Calculated properties

With DFT (PBEsol), we obtain for AgAlGeO4 (C2) (remark: doubtful) an orientationally averaged effective hole mass (harmonic average) of 4.693 m_0.
Calculations on PbCl2-type CdF2 with DFT (PBEsol) (remark: doubtful) yield an orientationally averaged effective hole mass (harmonic average) of 5.234 m_0.
With DFT (PBEsol), we obtain for Na3TaF8 (C2/c) (+2% biaxial strain parallel to (100)) (remark: doubtful) an orientationally averaged effective hole mass (harmonic average) of 9.284 m_0.
Calculations on C6H5N3OSe (P21) (6 GPa) with N12 (remark: doubtful) yield an orientationally averaged effective hole mass (harmonic average) of 5.404 m_0.
With WC, we obtain for Hg2Mg3S4Se (R3m) (+3% shear, axes [11-20] and [0001]) an orientationally averaged effective hole mass (harmonic average) of 0.276 m_0, an E_strained − E_unstrained of 0.813 meV/atom and a shear stress σs of 0.351 GPa.
With HSE06+D3(BJ), we obtain for C4H5N2O3P (P21/c) (at 4 GPa) (remark: doubtful) an orientationally averaged effective hole mass (harmonic average) of 3.527 m_0.
Calculations on Pb5Se2I6 (C2/m) with rev-vdW-DF2 yield an orientationally averaged effective hole mass (harmonic average) of 1.379 m_0.
Calculations on HfO2 (Pmn21) with DFT (PBEsol) (remark: doubtful) yield an orientationally averaged effective hole mass (harmonic average) of 3.301 m_0.
With DFT (r2SCAN), we obtain for Ba3CaHf2S8 (P-3m1) an orientationally averaged effective hole mass (harmonic average) of 0.912 m_0.
With WC, we obtain for SrMgO4 (C2) (+0.5% biaxial strain parallel to (100)) an orientationally averaged effective hole mass (harmonic average) of 1.838 m_0.
Calculations on Lu2AlNbO7 (Cm) (+1.6% biaxial (001) strain at constant perpendicular cell length) with LAK yield an orientationally averaged effective hole mass (harmonic average) of 3.573 m_0, an E_strained − E_unstrained of 6.451 meV/atom and an average in-plane stress (tensile positive) of 5.109 GPa.
With DFT (r2SCAN), we obtain for CaAl2Te4 (I422) (+2% biaxial strain parallel to (110)) an orientationally averaged effective hole mass (harmonic average) of 0.537 m_0, an E_strained − E_unstrained of 5.481 meV/atom and an average in-plane stress (tensile positive) of 1.344 GPa.
With DFT-LDA, we obtain for C2Sb2O6S2 (C2/c) (at 6 GPa) (remark: doubtful) an orientationally averaged effective hole mass (harmonic average) of 0.862 m_0.
Calculations on Bi2In2Se3Te3 (R3m) with mBEEF yield an orientationally averaged effective hole mass (harmonic average) of 0.635 m_0.
With PBEsol+D3, we obtain for H5AsCl2 (Imm2) (remark: doubtful) an orientationally averaged effective hole mass (harmonic average) of 1.326 m_0.
Calculations on CsRbLi2SSe (Amm2) with DFT (r2SCAN) (remark: doubtful) yield an orientationally averaged effective hole mass (harmonic average) of 1.372 m_0.
Calculations on SrPb2Te2Se (Immm) with DFT (r2SCAN) yield an orientationally averaged effective hole mass (harmonic average) of 0.211 m_0, a G_Hill of 23.26 GPa, a Young's modulus E in the Hill approximation of 59.00 GPa, a Poisson's ratio (Hill) of 0.268 and a polycrystalline P-wave velocity of 3.281 km/s.
With DFT (PBEsol), we obtain for Pb2Sc2O5 (P4/mmm) (keeping the Ba2Sc2O5 lattice) an orientationally averaged effective hole mass (harmonic average) of 0.639 m_0.
Measurements on unstrained ZnSiP2 (I-42d) find a hole mass of 0.4 m_e. With N12, we obtain for chalcopyrite ZnSiP2 (I-42d) (-2.4% biaxial strain in the (110) plane) an orientationally averaged effective hole mass (harmonic average) of 0.307 m_0, an E_strained − E_unstrained of 14.35 meV/atom and an average in-plane stress (tensile positive) of -5.149 GPa.
Calculations on SnNb2O6 (C2/c) (-1.2% uniaxial strain along [100]) with DFT (r2SCAN) yield an orientationally averaged effective hole mass (harmonic average) of 0.924 m_0, an E_strained − E_unstrained of 0.986 meV/atom and a uniaxial stress (tension positive) of -1.750 GPa.
Calculations on Fr2KInCl6 (Fm-3m) with SCAN (remark: doubtful) yield an orientationally averaged effective hole mass (harmonic average) of 2.288 m_0.
With DFT (PBEsol), we obtain for Y2S3 (Fddd) an orientationally averaged effective hole mass (harmonic average) of 0.595 m_0.
With MGGAC, we obtain for Ag4CuCl5 (R3m) an orientationally averaged effective hole mass (harmonic average) of 2.075 m_0.
With PBEsol+D3, we obtain for RbAlSe2O8 (P-3m1) (4 GPa) (remark: doubtful) an orientationally averaged effective hole mass (harmonic average) of 2.485 m_0.